Simulation summary

## KHgF (space group P4/nmm)
r2SCAN+rVV10 results
average Bader volume of K: 19.3 Å^3
average Bader volume of Hg: 33.3 Å^3
average Bader volume of F: 16.5 Å^3

## Ba2Sr4Bi3F2 (space group I4/mmm)
r2SCAN+rVV10 results
average Bader volume of Ba: 33.7 Å^3
average Bader volume of Sr: 20.5 Å^3
average Bader volume of Bi: 59.9 Å^3
average Bader volume of F: 16.7 Å^3

## Ba3YbRuIrO9 (space group P63mc)
r2SCAN results
average Bader volume of Ba: 22.5 Å^3
average Bader volume of Yb: 11.6 Å^3
average Bader volume of Ru: 9.7 Å^3
average Bader volume of Ir: 11.4 Å^3
average Bader volume of O: 12.8 Å^3

## α-dicalcium diphosphate
r2SCAN results
average Bader volume of Ca: 12.1 Å^3
average Bader volume of P: 2.8 Å^3
average Bader volume of O: 16.0 Å^3

## Li5VO4F (space group Cc)
r2SCAN+U results
average Bader volume of Li: 3.1 Å^3
average Bader volume of V: 8.3 Å^3
average Bader volume of O: 17.1 Å^3
average Bader volume of F: 15.5 Å^3

## LaCeRu2Sn2 (space group Cm)
r2SCAN results
average Bader volume of La: 22.1 Å^3
average Bader volume of Ce: 22.2 Å^3
average Bader volume of Ru: 22.1 Å^3
average Bader volume of Sn: 26.4 Å^3

## Rh5Sn (space group Cmmm)
r2SCAN results
average Bader volume of Rh: 14.8 Å^3
average Bader volume of Sn: 14.0 Å^3

## Ba3Ca(CN2)N2 (space group Pnma)
r2SCAN results
average Bader volume of Ba: 27.1 Å^3
average Bader volume of Ca: 14.6 Å^3
average Bader volume of C: 6.7 Å^3
average Bader volume of N: 20.9 Å^3

## Ca3MgIn12 (space group P4/mmm)
r2SCAN results
average Bader volume of Ca: 14.6 Å^3
average Bader volume of Mg: 8.0 Å^3
average Bader volume of In: 29.5 Å^3

## Ti4CN3 (space group Pm-3m)
r2SCAN results
average Bader volume of Ti: 7.7 Å^3
average Bader volume of C: 12.3 Å^3
average Bader volume of N: 11.3 Å^3

## Ba2PtAu3In4 (space group P-4m2)
r2SCAN results
average Bader volume of Ba: 27.2 Å^3
average Bader volume of Pt: 27.7 Å^3
average Bader volume of Au: 29.5 Å^3
average Bader volume of In: 22.3 Å^3

## Hf2Pt3Zn (space group P4mm)
r2SCAN results
average Bader volume of Hf: 12.4 Å^3
average Bader volume of Pt: 21.3 Å^3
average Bader volume of Zn: 13.6 Å^3

## TaAu4 (space group I4/mmm)
r2SCAN results
average Bader volume of Ta: 14.1 Å^3
average Bader volume of Au: 18.3 Å^3

## K4SrP2S8 (space group Ibam)
r2SCAN+rVV10 results
average Bader volume of K: 21.4 Å^3
average Bader volume of Sr: 18.9 Å^3
average Bader volume of P: 9.9 Å^3
average Bader volume of S: 32.4 Å^3

## Li2PuTiF8 (space group I-4)
r2SCAN+U results
average Bader volume of Li: 3.1 Å^3
average Bader volume of Pu: 17.1 Å^3
average Bader volume of Ti: 8.1 Å^3
average Bader volume of F: 13.5 Å^3

## La2Fe2Si2C (space group C2/m)
r2SCAN results
average Bader volume of La: 21.6 Å^3
average Bader volume of Fe: 13.9 Å^3
average Bader volume of Si: 21.8 Å^3
average Bader volume of C: 13.6 Å^3

## ScTaRh2 (space group P4/mmm)
r2SCAN results
average Bader volume of Sc: 10.1 Å^3
average Bader volume of Ta: 14.0 Å^3
average Bader volume of Rh: 20.2 Å^3

## CoPtSn4 (space group R-3m)
r2SCAN results
average Bader volume of Co: 15.1 Å^3
average Bader volume of Pt: 24.4 Å^3
average Bader volume of Sn: 21.5 Å^3

## ScRh2 (space group Fd-3m)
r2SCAN results
average Bader volume of Sc: 11.1 Å^3
average Bader volume of Rh: 18.7 Å^3

## BaCuAmSe3 (space group Cmcm)
r2SCAN+rVV10 results
average Bader volume of Ba: 26.8 Å^3
average Bader volume of Cu: 14.6 Å^3
average Bader volume of Am: 20.6 Å^3
average Bader volume of Se: 31.8 Å^3

## Rb8AuI4Cl3 (space group R-3m)
r2SCAN+rVV10 results
average Bader volume of Rb: 29.9 Å^3
average Bader volume of Au: 51.7 Å^3
average Bader volume of I: 61.7 Å^3
average Bader volume of Cl: 42.1 Å^3

## C14H12N2O3 (space group Cc)
r2SCAN+rVV10 results
average Bader volume of C: 9.6 Å^3
average Bader volume of H: 5.8 Å^3
average Bader volume of O: 16.1 Å^3
average Bader volume of N: 14.0 Å^3

## K2ThF7 (space group C2/c)
r2SCAN results
average Bader volume of K: 18.5 Å^3
average Bader volume of Th: 16.2 Å^3
average Bader volume of F: 14.5 Å^3

## Ca2SnBr6 (space group R-3m)
r2SCAN+rVV10 results
average Bader volume of Ca: 13.8 Å^3
average Bader volume of Sn: 23.2 Å^3
average Bader volume of Br: 40.2 Å^3